r2SCAN+SOC gives W at the Ti position (14-fold site) in Ti2Pt2Cu2InAl (P-4m2, No. 115) (substituted fraction x = 1/8) a density of states within about 0.4 eV of the Fermi level of 0.351 states/eV per atom. DFT-r2SCAN gives Pd at the Ni position (site 2 of 4) in IrCo5Ni4 (P3m1, No. 156) (x_Pd = 25%) a density of states within about 0.4 eV of the Fermi level of 0.874 states/eV per atom, a spin polarisation near the Fermi level of -56.45 %, a net spin moment of the cell of 12.38 μB and a largest spin moment on one atom of 2.132 μB. OFR2 predicts that Ge at the Al position in Sr2CaPt7Al2 (C2/m, No. 12) (substituted fraction x = 1/6) has a density of states within about 0.4 eV of the Fermi level of 0.385 states/eV per atom. DFT-r2SCAN predicts that Pt at the Ni position in Fe2NiB2 (P4/mbm, No. 127) (substituted fraction x = 1/8) has a density of states within about 0.4 eV of the Fermi level of 0.527 states/eV per atom, a spin polarisation near the Fermi level of -31.28 %, a net spin moment of the cell of 37.52 μB and a largest spin moment on one atom of 2.253 μB. DFT-HSE06 predicts that a neutral Ca interstitial in Ca5InGa2 (Fmmm) (32-atom cell) has a density of states within about 0.4 eV of the Fermi level of 0.509 states/eV per atom. DFT-PBEsol predicts that a neutral Al vacancy (site 1 of 3) in WAl3 (Pmm2) (32-atom cell) has a density of states within about 0.4 eV of the Fermi level of 0.386 states/eV per atom. HISS predicts that Sr at the Y position in YCu2Ga2 (I4/mmm, No. 139) (substituted fraction x = 1/5) (remark: doubtful: the average over energy may be far from the value at the Fermi level itself, and can even change the other way) has a density of states within about 0.4 eV of the Fermi level of 0.370 states/eV per atom. HISS gives neutral antisite Ti on the Nb sublattice in K3TiNb2O9 (P-3m1, No. 164) (30-atom host supercell) a density of states within about 0.4 eV of the Fermi level of 0.367 states/eV per atom. DFT-r2SCAN gives Ba4IrS6 (R-3c, No. 167) (remark: doubtful: the average over energy may be far from the value at the Fermi level itself, and can even change the other way) a density of states within about 0.4 eV of the Fermi level of 0.591 states/eV per atom. DFT-r2SCAN gives Zr substituting for Al in B2 RuAl (Pm-3m) (1 in 16) a density of states within about 0.4 eV of the Fermi level of 0.729 states/eV per atom. SOGGA predicts that Hf2Nb3C5 (C2/m, No. 12) has a density of states within about 0.4 eV of the Fermi level of 0.298 states/eV per atom. DFT-PBEsol predicts that Cu substituting for Ag in Ba4AgIn (P4/mmm) (1 in 4) has a density of states within about 0.4 eV of the Fermi level of 1.031 states/eV per atom.